DFT results

At the DFT-HSE06 level, monoclinic magnesium cadmium zinc telluride (MgCd₂Zn₃Te₆) [#8] ((010) biaxial strain, ε = -2.25%) shows a computed minimum direct energy gap of 1.847 eV.